Simulation summary

We ran dielectric-dependent range-separated hybrid r2SCAN on 1T-PtSe2 (monolayer, free-standing), defect: Sn adatom and found that its most stable charge with Fermi level in mid gap is 0.00 e, its highest stable charge is 2 e and its lowest stable charge is -1 e. When an extra Al atom on the S side of free-standing Janus monolayer WSSe in the 2H phase is calculated with rev-vdW-DF2, the most stable charge with Fermi level in mid gap is 1 e. We ran hybrid DFT (HSE06) on Zn_ad on free-standing ML 2H-WS2 (remark: a charge is only barely stable) and found that its most stable charge with Fermi level in mid gap is 0.00 e, its highest stable charge is 1 e and its lowest stable charge is 0.00 e. When Pb on Mo's site in free-standing monolayer 2H-MoS2 is calculated with hybrid DFT (HSE06) (remark: a charge is only barely stable), the most stable charge with Fermi level in mid gap is 0.00 e, the highest stable charge is 1 e and the lowest stable charge is -2 e. We ran hybrid DFT (HSE06) on O on B's site beside O on N's site in free-standing monolayer h-BN and found that its most stable charge with Fermi level in mid gap is 0.00 e, its highest stable charge is 0.00 e and its lowest stable charge is -1 e.